HSE06 run on C1 Si5 (I-4m2), at 10 gigapascals finished: electronic density of states near the Fermi level (within about 0.2 eV) = 0.020 states/eV per atom
LDA run on Sc2ZnSi2 (P4/mbm) finished: electronic density of states near the Fermi level (within about 0.2 eV) = 0.269 states/eV per atom
r2SCAN run on HfCoCuSi2 (I-4m2), on the lattice of HfRhCuSi2 finished: electronic density of states near the Fermi level (within about 0.2 eV) = 0.664 states/eV per atom
HSE06 run on Ga2Al2N3Sb (P3m1), at 5 GPa finished: electronic density of states near the Fermi level (within about 0.2 eV) = 0.140 states/eV per atom
r²SCAN+rVV10 run on Mo1 V1 (Pm-3m) finished: electronic density of states near the Fermi level (within about 0.2 eV) = 0.669 states/eV per atom, mean Fermi velocity ⟨v_F⟩ = 6.758 10⁵ m/s
PBEsol run on Ag1 Ca1 Si2 Zn1 (I-4m2) finished: electronic density of states near the Fermi level (within about 0.2 eV) = 0.202 states/eV per atom, Hill shear modulus = 50.10 GPa, Hill-averaged Young's modulus = 125.5 GPa, elastic modulus C11 = 148.3 GPa, elastic modulus C12 = 37.70 GPa, elastic modulus C13 = 55.19 GPa
PBEsol run on ZrCoGe (P4/nmm) finished: electronic density of states near the Fermi level (within about 0.2 eV) = 0.863 states/eV per atom, Hill shear modulus = 90.58 GPa, Hill-averaged Young's modulus = 229.9 GPa, elastic modulus C11 = 252.4 GPa, elastic modulus C12 = 134.1 GPa, elastic modulus C13 = 105.6 GPa
r2SCAN run on Sc2 Ti1 Zn1 (P4/mmm) finished: electronic density of states near the Fermi level (within about 0.2 eV) = 0.897 states/eV per atom, mean Fermi velocity ⟨v_F⟩ = 2.306 10⁵ m/s
r²SCAN+SOC run on Ge2 Ta1 Zn1 (P4/nmm) finished: electronic density of states near the Fermi level (within about 0.2 eV) = 0.425 states/eV per atom
LDA run on N1 Sn1 Ti2 (P63/mmc) finished: electronic density of states near the Fermi level (within about 0.2 eV) = 0.711 states/eV per atom
rev-vdW-DF2 run on Pb1 S1 Te1 (P63mc), in the unit cell of SnSTe finished: electronic density of states near the Fermi level (within about 0.2 eV) = 0.880 states/eV per atom
r2SCAN run on Ag3 Cu1 (I4/mmm), in the unit cell of Pd3Cu finished: electronic density of states near the Fermi level (within about 0.2 eV) = 0.246 states/eV per atom, mean Fermi velocity ⟨v_F⟩ = 13.64 10⁵ m/s, direction-averaged Drude plasma frequency = 9.484 eV, basal-plane Drude plasma energy ħω_p = 9.389 eV, free-carrier plasma energy in the c direction = 9.672 eV, ρ × λ (directional average) = 7.835 10⁻¹⁶ Ω m²
r2SCAN run on AgCu2Al3 (P-3m1) finished: electronic density of states near the Fermi level (within about 0.2 eV) = 0.321 states/eV per atom, direction-averaged Drude plasma frequency = 6.749 eV, basal-plane Drude plasma energy ħω_p = 6.701 eV, free-carrier plasma energy in the c direction = 6.844 eV, ρ × λ (directional average) = 10.21 10⁻¹⁶ Ω m², in-plane ρ_0 × λ (⊥ c) = 10.35 10⁻¹⁶ Ω m²
r2SCAN run on C2 Ga1 Hf4 In1 (P-6m2) finished: electronic density of states near the Fermi level (within about 0.2 eV) = 0.253 states/eV per atom
mBEEF run on Ag1 Hf1 Nb1 (P4/nmm) finished: electronic density of states near the Fermi level (within about 0.2 eV) = 0.781 states/eV per atom
HSE06 run on Al5 Cu3 (P-6m2), in the unit cell of Ag3Al5 finished: electronic density of states near the Fermi level (within about 0.2 eV) = 0.292 states/eV per atom